Calculated properties

Crystal  Case  Theory  Remark  E(products) − E(reactants) for passivation by atom exchange with molecular O2, with εF at silicon midgap [eV]  Passivation reaction energy (negative if exothermic) from H2O, releasing H2 (Fermi level at mid-gap of Si) [eV]
a Si dangling bond (backed by three Si) with added O near the interface of HfO2 on Si(001)  0.6 Å into the Si from interface 1, the upper (001) face of Si against HfO2  HSE06 hybrid DFT  one site in one model; the site was built around H, so may be tight; a lower structure may be missing; the passivant also bonds to other atoms; not checked against measurements  -3.28  -0.67